Calculated properties

At the GGA-PBEsol level, the (01-15) surface of CsY3Te4 (R-3m) shows a work function of 2.8 eV.
At the r²SCAN+rVV10 level, the (001) surface of KZr5N5 (P4/nmm) shows a work function of 2.4 eV.
According to r²SCAN, the (11-26) surface of Sc3Ni7B2 (R-3m) (no spin) has a work function of 4.1 eV.
At the r²SCAN level, the (0001) surface of PbAl2S3 (P-3m1) shows a work function of 2.8 eV.
At the DFT-LDA level, the (10-10) facet of CsSc2S3 (P-3m1) shows a work function of 3.8 eV.
At the r²SCAN level, the (101) surface of RhAs (Pnma) shows a work function of 5.1 eV.
At the r²SCAN level, the (130) facet of Lu2AcS4 (Cmcm) shows a work function of 2.2 eV.
According to r²SCAN, the (001) surface of Ti29N35 (P-1) has a work function of 3.8 eV.
At the r²SCAN level, the (210) facet of CsCl-type TiFe (no spin) shows a work function of 4.0 eV.
At the r²SCAN level, the (221) facet of LaNi4Rh (Cmmm) shows a work function of 3.7 eV.
At the r²SCAN level, the (122) facet of Mo4NiPt3 (Pmmn) shows a work function of 4.8 eV.
At the r²SCAN level, the (051) surface of Co2Ni (Immm) shows a work function of 4.7 eV.
According to r²SCAN, the (20-1) surface of Ir2Ga (P2/m) has a work function of 5.1 eV.
According to r²SCAN, the (001) facet of Ba3MgSn3 (Pmmn) has a work function of 1.7 eV.
At the r²SCAN level, the (013) surface of WReB4 (Pmma) shows a work function of 4.7 eV.
According to r²SCAN, the (010) facet of Ru7IrO16 (Immm) has a work function of 5.7 eV.